Simulation summary

Crystal  Symmetry  System  Method  Remark  Result
Mo  Im-3m, No. 229  randomly distributed O interstitials, 12.0 per 100 lattice sites, atoms at rest, averaged over directions  r²SCAN + Kubo-Greenwood on PBEsol geometries  not checked against measurements  ρ_res 77.4 μΩ-cm; residual resistivity per unit defect concentration 6.5 μΩ cm per % of sites
gaseous Ru(MeCp)H⁻  -  doublet, anion of: hydrido(methylcyclopentadienyl)ruthenium  ωB97M-V//ωB97X-D3(BJ)  a ground state's spin is unsure  change in electronic energy from doublet to quartet 0.10 eV
amorphous oxide with a metal composition of In:Ga:Zn = 2:1:1  -  O atom (bonded to 1 In, 1 Ga and 1 Zn at 1.82 to 2.11 Å), defect-free, quenched sample 1  r²SCAN with semicore states  such values missed their lab check; a learned potential made the glass  C_Q(¹⁷O) 2.21 MHz
Li2PdAl  F-43m  r2SCAN structure  r2SCAN  -  ρ₀λ figure of merit in the constant-mean-free-path approximation 8.25 ×10⁻¹⁶ Ω m²
SiCl4 adsorbed on Si-terminated NiSi2(111) precovered with 2.6 Me-amd per nm²  -  1.54 nm² cell, Me-amd: N,N'-dimethylacetamidinate  rev-vdW-DF2  this method missed its lab check on clean surfaces; the clean surface's cell may differ in width  adsorption energy penalty vs. the clean surface (positive = weaker binding) 0.00 eV
the gas-phase dissociative ionization e⁻ + isoprene → CH2CHCCH2⁺ + CH3 + 2 e⁻  -  parent molecule: 2-methyl-1,3-butadiene  CCSD(T)//ωB97X-D3(BJ)  -  0 K thermochemical threshold energy 11.44 eV
amorphous oxide with a metal composition of In:Ga:Zn = 1:1:4  -  Zn atom (bonded to 4 O; 3.64 Å from the defect) at an O vacancy holding one H (charge -1; as H on metal; the missing O was bonded to 1 Ga and 2 Zn; nearest metals Zn at 1.6 Å, Zn at 1.7 Å, Zn at 2.1 Å, Zn at 2.2 Å and Zn at 3.3 Å)  HSE06 on r²SCAN geometries  such values missed their lab check; a learned potential made the glass; it may ionize in a larger cell; metals trap two of the electrons, and in HSE06 such forms are almost never as stable as charge +1; includes a lasting rearrangement of the glass  ⁶⁷Zn C_Q 20.3 MHz
aqueous species Ir(OH)6³⁻  -  octahedral, singlet  ωB97M-V/SMD//B3LYP-D4 with no outer waters  -  HOMO energy level (E_HOMO) -6.856 eV; ε_LUMO (orbital may be diffuse) 1.058 eV; continuum solvation free energy ΔG_solv -1955.5 kJ/mol; magnitude of the dipole moment with the center of mass as origin 0.01 D